Relaxed structures from a DFT study of Cd on Al's site in ScAl7N8 (Cm)

They can include metastable forms and reference structures, such as a clean host or a free molecule. Learned potentials proposed many of the starting structures, and made any amorphous part.

A periodic cell (Al27CdN32Sc4, charge +1), relaxed in DD-RSH-CAM:
64
Lattice="-5.0116 6.3218 5.4805 5.0116 6.3218 -5.4805 -5.0257 6.3218 -5.484" pbc="T T T"
Al 0.031 11.046 -8.152
Al -2.503 9.468 -7.332
N -0.608 9.463 -7.348
Al -2.436 12.645 -7.284
N -0.543 12.644 -7.29
N -2.961 9.427 -5.454
N 1.965 9.41 -5.482
Al -4.949 9.451 -5.485
N -2.938 12.645 -5.462
Al -4.949 15.838 -5.484
N -2.96 15.863 -5.454
Sc -0.109 9.29 -5.409
Sc -5.017 12.644 -5.295
N -5.64 10.871 -4.565
Al -2.437 11.058 -4.559
N -0.557 11.071 -4.568
Al -2.437 14.231 -4.559
N -5.64 14.418 -4.565
Al -2.643 7.761 -4.511
Al 2.645 7.937 -4.51
N -5.519 8.018 -4.452
N -5.519 17.271 -4.451
N -0.77 5.449 -4.254
N -0.77 7.198 -4.254
Al -5.012 10.991 -2.835
N -3.081 11.05 -2.763
Al 0.057 11.051 -2.8
N -3.081 14.239 -2.763
Al -5.013 14.298 -2.835
N -3.093 4.747 -2.67
N 1.939 4.761 -2.719
Al -4.981 7.921 -2.672
N -3.093 7.899 -2.67
N 1.939 7.884 -2.719
Al 0.035 4.858 -2.586
Al 0.035 7.787 -2.586
N -5.675 12.645 -2.26
N -0.546 12.645 -2.086
Al -2.383 12.645 -1.967
N -0.534 3.171 -1.866
Al -7.515 9.499 -1.851
N -5.619 9.504 -1.867
N -0.533 9.475 -1.865
Al -7.537 12.645 -1.918
Al -2.471 3.151 -1.822
Al -2.501 6.323 -1.764
Al -2.471 9.495 -1.822
N -0.61 6.323 -1.694
Cd -4.647 12.644 -0.427
N -8.133 12.645 -0.104
Sc -0.187 12.644 -0.056
Al -4.984 6.323 0.023
N -3.046 9.557 -0.002
N -2.549 12.645 -0.029
N -3.052 6.323 0.056
Sc -5.12 9.676 0.071
Al -2.498 4.682 0.913
N -5.568 7.896 0.913
Al -2.498 7.963 0.913
Al -2.366 11.03 0.97
Al -7.654 11.207 0.97
N -3.083 4.708 2.715
Al -4.955 7.917 2.681
N -3.083 7.937 2.715

A periodic cell (Al27CdN32Sc4, charge -1), relaxed in DD-RSH-CAM with forces of up to 0.15 eV/Å left:
64
Lattice="-5.0116 6.3218 5.4805 5.0116 6.3218 -5.4805 -5.0257 6.3218 -5.484" pbc="T T T"
Al 0.017 11.034 -8.183
N -0.646 9.463 -7.413
Al -2.525 9.477 -7.329
Al -2.459 12.642 -7.306
N -0.548 12.642 -7.298
Al -2.526 15.806 -7.329
N 2.337 6.321 -5.472
Al -4.982 9.471 -5.458
N -3.055 9.493 -5.481
Sc -0.013 9.471 -5.472
N 2.064 9.461 -5.474
Sc -5.035 12.643 -5.46
N -2.968 12.641 -5.48
Al -4.981 15.813 -5.459
N -3.054 15.791 -5.48
Al -2.521 7.897 -4.518
Al 2.617 7.928 -4.522
N -5.545 8.013 -4.46
N -5.612 10.945 -4.541
Al -2.464 11.07 -4.548
N -0.588 11.156 -4.52
Al -2.465 14.213 -4.549
N -5.612 14.34 -4.541
N -5.545 17.27 -4.459
N -0.696 7.997 -4.361
Al -5.012 11.038 -2.783
Al 0.026 11.07 -2.761
Al -5.012 14.246 -2.784
N -3.106 4.725 -2.681
Al 0.012 4.734 -2.7
N 1.934 4.755 -2.727
Al -4.994 7.929 -2.702
N -3.106 7.915 -2.681
Al 0.012 7.905 -2.698
N 1.934 7.884 -2.727
N -3.084 11.05 -2.735
N -3.084 14.235 -2.735
N -5.639 12.642 -2.094
N -0.578 12.643 -1.995
N -0.618 6.319 -1.906
N -5.659 9.5 -1.932
Al -7.496 12.642 -1.861
Al -2.45 12.642 -1.873
N -0.526 3.128 -1.793
Al -2.435 3.151 -1.819
Al -2.508 6.32 -1.83
Al -2.436 9.49 -1.82
N -0.527 9.512 -1.793
Al -4.987 6.321 0.024
N -3.031 6.319 0.026
Sc -5.024 9.491 0.008
N -2.947 9.502 0.006
N -8.019 12.643 -0.009
Cd -4.947 12.641 -0.009
Sc -0.11 12.641 -0.01
Al -2.46 4.712 0.941
Al -2.46 7.928 0.939
N -5.6 7.807 0.961
Al -2.395 11.035 0.959
Al -7.533 11.067 0.963
N -5.708 10.964 1.118
N -3.097 4.731 2.737
Al -4.985 7.893 2.719
N -3.096 7.909 2.736

A periodic cell (Al27CdN32Sc4, charge -2, net moment 1 μB), relaxed in DD-RSH-CAM:
64
Lattice="-5.0116 6.3218 5.4805 5.0116 6.3218 -5.4805 -5.0257 6.3218 -5.484" pbc="T T T"
Al 0.001 11.035 -8.179
N -0.658 9.465 -7.416
Al -2.533 9.47 -7.332
Al -2.465 12.64 -7.31
N -0.556 12.639 -7.298
Al -2.538 15.799 -7.325
N 2.488 6.352 -5.465
Sc -0.01 9.428 -5.481
N -3.041 9.482 -5.482
N 2.067 9.458 -5.463
N -2.963 12.64 -5.484
Al -5 15.811 -5.477
N -3.086 15.781 -5.49
Al -4.965 9.469 -5.434
Sc -5.03 12.634 -5.429
Al -2.453 11.064 -4.563
Al -2.449 14.225 -4.561
N -5.608 14.346 -4.555
Al -2.52 7.868 -4.526
Al 2.644 7.938 -4.51
N -5.598 10.934 -4.513
N -0.577 11.135 -4.545
N -5.54 17.262 -4.46
N -0.688 7.936 -4.38
N -5.517 8.022 -4.44
N -3.056 11.041 -2.762
Al 0.021 11.064 -2.78
Al -5.017 14.259 -2.799
Al -0.001 4.72 -2.666
N 1.927 4.75 -2.728
Al -4.987 7.924 -2.691
N -3.094 7.904 -2.678
Al 0.009 7.884 -2.708
N 1.928 7.878 -2.728
Al -5 11.047 -2.713
N -3.08 14.238 -2.743
N -3.138 4.724 -2.648
N -5.711 12.68 -2.189
N -0.576 12.637 -2.028
N -0.617 6.315 -1.878
N -5.686 9.47 -1.937
Al -7.529 12.644 -1.873
Al -2.456 12.635 -1.87
Al -2.436 3.149 -1.811
N -0.528 3.11 -1.757
Al -2.508 6.312 -1.816
Al -2.437 9.488 -1.819
N -0.531 9.504 -1.818
Al -4.986 6.325 0.025
N -3.028 6.31 0.035
N -2.911 9.474 0.008
Sc -5.004 9.595 -0.01
Cd -4.938 12.53 -0.047
N -8.037 12.629 -0.016
Sc -0.155 12.648 -0.018
N -5.587 7.824 0.934
Al -2.456 7.918 0.943
Al -2.405 11.039 0.938
Al -2.447 4.707 0.951
Al -7.594 11.05 0.978
N -5.814 10.902 1.224
N -3.109 4.718 2.732
Al -4.997 7.898 2.699
N -3.117 7.92 2.728

A periodic cell (Al27CdN32Sc4, charge -3), relaxed in DD-RSH-CAM:
64
Lattice="-5.0116 6.3218 5.4805 5.0116 6.3218 -5.4805 -5.0257 6.3218 -5.484" pbc="T T T"
Al 0.028 11.043 -8.169
N -0.663 9.48 -7.423
Al -2.53 9.473 -7.334
Al -2.481 12.642 -7.274
N -0.56 12.642 -7.285
Al -2.53 15.811 -7.334
Al -4.942 9.406 -5.493
Sc -0.01 9.358 -5.483
N 2.067 9.444 -5.462
N -3.028 9.464 -5.496
N -3.011 12.642 -5.458
N -3.028 15.82 -5.497
Al -4.942 15.878 -5.493
N 2.565 6.321 -5.41
Sc -5.121 12.642 -5.247
N -5.588 10.795 -4.591
Al -2.465 11.059 -4.57
N -0.586 11.124 -4.578
Al -2.465 14.225 -4.571
N -5.588 14.489 -4.591
Al -2.519 7.87 -4.521
Al 2.66 7.924 -4.501
N -5.489 7.99 -4.444
N -5.489 17.294 -4.443
N -0.716 7.964 -4.277
N -5.926 12.642 -2.851
Al -5.021 11.036 -2.793
N -3.073 11.022 -2.77
Al -0.022 11.067 -2.803
Al -5.021 14.248 -2.793
N -3.073 14.261 -2.77
N -3.098 4.742 -2.66
N 1.938 4.76 -2.708
Al -4.984 7.919 -2.689
N -3.099 7.899 -2.66
N 1.938 7.88 -2.708
Al 0.011 4.751 -2.636
Al 0.011 7.889 -2.636
N -0.63 12.642 -2.055
Al -7.54 12.642 -1.985
N -5.675 9.482 -1.942
Al -2.44 3.146 -1.809
N -0.539 3.102 -1.799
Al -2.48 6.32 -1.794
N -0.597 6.32 -1.793
Al -2.44 9.494 -1.809
N -0.539 9.538 -1.799
Al -2.557 12.642 -1.821
N -7.994 12.642 -0.077
Cd -4.962 12.642 -0.142
Al -4.974 6.32 0.023
N -3.017 6.32 0.043
N -2.945 9.518 0.019
Sc -5.021 9.605 -0.003
Sc -0.159 12.641 -0.046
N -5.598 7.838 0.901
Al -2.418 4.705 0.971
Al -2.417 7.935 0.97
Al -2.351 11.039 0.979
Al -7.53 11.092 0.959
N -5.727 10.998 1.203
N -3.163 4.685 2.72
Al -5.033 7.896 2.677
N -3.162 7.955 2.72

A periodic cell (Al27CdN32Sc4, net moment 1 μB), relaxed in DD-RSH-CAM with forces of up to 0.24 eV/Å left:
64
Lattice="-5.0116 6.3218 5.4805 5.0116 6.3218 -5.4805 -5.0257 6.3218 -5.484" pbc="T T T"
Al 0.02 11.038 -8.18
N -0.635 9.464 -7.403
Al -2.519 9.474 -7.33
Al -2.45 12.641 -7.302
N -0.545 12.641 -7.297
N 2.352 6.319 -5.479
N 2.042 9.449 -5.474
Al -4.976 9.469 -5.462
N -3.035 9.483 -5.475
Sc -0.022 9.458 -5.48
N -2.966 12.641 -5.481
Al -4.976 15.813 -5.463
N -3.035 15.799 -5.475
Sc -5.035 12.641 -5.435
Al -2.466 14.208 -4.55
Al -2.584 7.873 -4.512
Al 2.629 7.928 -4.519
N -5.536 8.012 -4.463
N -5.62 10.934 -4.547
Al -2.465 11.073 -4.55
N -0.585 11.136 -4.525
N -5.62 14.349 -4.547
N -5.536 17.27 -4.463
N -0.717 7.902 -4.336
Al -5.007 11.027 -2.799
Al 0.035 11.071 -2.765
Al -5.006 14.254 -2.799
N -3.104 4.726 -2.677
N 1.937 4.754 -2.727
Al -4.992 7.922 -2.699
N -3.104 7.913 -2.677
N 1.937 7.884 -2.727
N -3.084 11.049 -2.74
N -3.083 14.233 -2.74
Al 0.031 4.752 -2.646
Al 0.03 7.887 -2.646
N -5.638 12.641 -2.114
N -0.575 12.642 -2.009
N -0.62 6.319 -1.878
N -5.647 9.496 -1.922
Al -7.501 12.641 -1.876
Al -2.442 12.641 -1.89
Al -2.447 3.145 -1.818
N -0.531 3.132 -1.809
Al -2.513 6.32 -1.817
Al -7.531 9.487 -1.85
Al -2.447 9.493 -1.818
N -0.531 9.506 -1.809
Cd -4.888 12.641 -0.087
Al -4.987 6.319 0.024
N -3.037 6.319 0.03
Sc -5.033 9.502 0.001
N -2.97 9.511 0.006
N -8.026 12.641 -0.026
Sc -0.119 12.64 -0.022
Al -2.47 4.708 0.935
Al -2.47 7.93 0.935
N -5.597 7.825 0.955
Al -2.382 11.033 0.961
Al -7.596 11.088 0.968
N -5.729 11.059 1.145
N -3.091 4.725 2.734
Al -4.976 7.89 2.715
N -3.091 7.913 2.734

A periodic cell (Al27CdN32Sc4, charge +1, net moment 2 μB), relaxed in HSE06 with forces of up to 0.11 eV/Å left:
64
Lattice="-5.0116 6.3218 5.4805 5.0116 6.3218 -5.4805 -5.0257 6.3218 -5.484" pbc="T T T"
Al 0.034 11.029 -8.189
N -0.629 9.468 -7.406
Al -2.515 9.477 -7.333
Al -2.454 12.631 -7.3
N -0.542 12.62 -7.284
Al -2.603 15.815 -7.346
N -3.022 6.331 -5.488
N 2.365 6.345 -5.466
Sc 4.884 6.344 -5.486
Sc -0.019 9.448 -5.493
Al -4.966 9.505 -5.468
N -3.032 9.489 -5.469
N 2.04 9.463 -5.473
N -2.963 12.646 -5.48
Sc -5.033 12.662 -5.46
Al -4.968 15.825 -5.462
N -3.018 15.803 -5.49
Al -2.458 11.081 -4.552
Al -2.597 7.887 -4.512
Al 2.593 7.948 -4.503
N -5.619 10.964 -4.548
N -0.578 11.126 -4.528
Al -2.46 14.212 -4.549
N -5.617 14.357 -4.549
N -5.537 17.287 -4.475
N -5.558 8.072 -4.397
N -0.722 7.899 -4.332
Al -4.969 11.095 -2.83
Al 0.032 11.083 -2.766
Al -4.996 14.26 -2.796
N -3.089 4.726 -2.689
Al 0.035 4.732 -2.689
N 1.945 4.753 -2.727
Al -4.939 7.832 -2.674
N -3.084 7.909 -2.667
N 1.925 7.88 -2.719
N -3.072 11.059 -2.733
N -3.074 14.237 -2.742
Al 0.029 7.887 -2.633
N -5.687 9.474 -2.065
N -5.637 12.652 -2.089
N -0.566 12.649 -1.99
N -0.611 6.309 -1.906
Al -7.508 12.655 -1.862
Al -2.435 12.657 -1.881
Al -2.44 3.149 -1.821
N -0.524 3.131 -1.794
Al -2.496 6.305 -1.816
Al -2.438 9.5 -1.815
N -0.523 9.509 -1.811
Cd -4.872 12.611 -0.069
Al -4.97 6.31 0.033
N -3.026 6.324 0.026
Sc -5.063 9.498 -0.034
N -2.997 9.517 -0.004
Al -2.475 4.724 0.934
N -5.581 7.832 0.947
Al -2.475 7.938 0.93
Al -2.396 11.034 0.96
Al -7.55 11.087 0.963
N -5.691 11.012 1.099
N -3.093 4.743 2.733
Al -4.968 7.902 2.719
N -3.082 7.917 2.733

A periodic cell (Al27CdN32Sc4, charge +1, net moment 2 μB), relaxed in DD-RSH-CAM with forces of up to 0.13 eV/Å left:
64
Lattice="-5.0116 6.3218 5.4805 5.0116 6.3218 -5.4805 -5.0257 6.3218 -5.484" pbc="T T T"
Al 0.063 11.14 -8.178
N -0.691 9.48 -7.558
Al -2.634 9.472 -7.339
Al -2.459 12.658 -7.298
N -0.547 12.663 -7.284
Al -4.972 9.469 -5.457
N -3.022 9.489 -5.488
Sc -0.046 9.478 -5.509
N 2.017 9.452 -5.482
Sc -5.042 12.644 -5.461
N -2.974 12.645 -5.477
Al -4.971 15.798 -5.463
N -3.035 15.797 -5.466
N -5.615 10.939 -4.552
Al -2.455 14.207 -4.554
Al -2.522 7.886 -4.515
Al 2.617 7.932 -4.515
N -5.541 8.01 -4.474
Al -2.461 11.081 -4.548
N -0.575 11.139 -4.536
N -5.62 14.344 -4.526
N -0.673 7.982 -4.383
N -5.543 17.241 -4.417
Al -5 11.024 -2.799
Al 0.045 11.061 -2.764
Al -4.96 14.17 -2.822
N -3.097 4.728 -2.662
N 1.93 4.763 -2.726
Al -4.98 7.935 -2.714
N -3.092 7.92 -2.688
Al 0.034 7.918 -2.695
N 1.945 7.889 -2.724
N -3.077 11.045 -2.742
N -3.07 14.23 -2.729
Al 0.035 4.756 -2.62
N -5.639 12.627 -2.087
N -0.568 12.638 -2.004
N -0.617 6.335 -1.915
Al -7.53 9.486 -1.852
N -5.641 9.495 -1.929
Al -7.506 12.63 -1.862
Al -2.43 12.624 -1.884
Al -2.432 3.145 -1.807
N -0.521 3.134 -1.812
Al -2.503 6.339 -1.818
Al -2.433 9.494 -1.818
N -0.524 9.513 -1.791
Cd -4.866 12.693 -0.062
Al -4.973 6.333 0.032
N -3.026 6.324 0.026
Sc -5.022 9.515 -0.023
N -2.967 9.506 0.013
N -8.018 12.637 -0.004
N -2.641 12.63 0.008
Sc -0.118 12.635 -0.016
Al -2.471 4.71 0.936
Al -2.475 7.923 0.939
N -5.587 7.843 0.95
Al -2.396 11.027 0.968
Al -7.631 11.075 0.969
N -5.754 11.041 1.171
N -3.082 4.727 2.735
Al -4.98 7.882 2.711
N -3.096 7.898 2.733
